Simulation summary

- tetragonal rhenium(V) chloride (ReCl5) (I4/m): r²SCAN+rVV10 magnetic moment per atom 0.00 μ_B/atom
- hexagonal Pd2PbSb (P-6m2): LDA formation energy per atom -0.37 eV atom⁻¹
- hexagonal TiPtAl (P6_3/mmc), non-spin-polarized: r²SCAN ρ 9.81 g/cm3, E_coh per atom 5.63 eV atom⁻¹, Fermi-level density of states 0.62 per eV per atom
- hexagonal Ni3In (P6_3/mmc): r²SCAN largest site-resolved magnetic moment 0.43 μ_B, saturation magnetic polarisation Js 0.00 T, absolute value of the spin polarization at EF 0.0 %, energetic preference for ferromagnetism over the lowest-lying alternative ordering -5 meV per magnetic atom
- triclinic Pb3W2Tc2O13 (P1): r²SCAN+U formation energy per atom -1.81 eV atom⁻¹
- LiAsSeS (Cc): r²SCAN+D4 formation energy per atom -0.68 eV atom⁻¹
- tetragonal potassium uranate (K2UO4) (I4/mmm): GGA-PBE ρ 4.94 g/cm3, energy relative to competing phases -64 meV per atom, E_coh per atom 5.58 eV atom⁻¹
- orthorhombic TlAgCdSe2 (Pnma): r²SCAN+rVV10 ρ 7.28 g/cm3, E_coh per atom 2.87 eV atom⁻¹